Computed values

monoclinic In<sub>2</sub>Cd<sub>3</sub>GeO<sub>8</sub> in Cm, monoclinic
functional: DFT-LDA
average electron effective mass: 0.15 m_e

trigonal SnO<sub>2</sub> in P3<sub>1</sub>21, trigonal, +1% biaxial strain parallel to (10-10)
functional: DFT (PBE)
average electron effective mass: 0.38 m_e
experiment: unstrained SnO2 (P42/mnm): electron mass = 0.3 m_e (density-of-states)

tetragonal AlSc<sub>2</sub>YN<sub>4</sub> in I4/mmm, tetragonal
functional: DFT (PBE)
average electron effective mass: 0.24 m_e

GaB7N8 in Imm2, at 1.5 GPa
functional: r2SCAN+D3(BJ)
average electron effective mass: 0.56 m_e